Calculated properties

formula & system & theory & remark & infrared intensity per cell for polarization perpendicular to the surface [km/mol] \\
\hline
amorphous SiO$_{2}$ with a surface OH density of 4.1 nm⁻² & band of the O-H stretch of hydrogen-bonded OH bonded to Si (the highest in wavenumber of 3 such; one mode per cell) at the reacting site after the step O-H* + SiMe3(NEt2) → O-SiMe2(NEt2)* + CH4, 1.5 nm² supercell & PBEsol & not checked against measurements; one small patch, and a learned potential made the glass; the product may have lower forms & 14 \\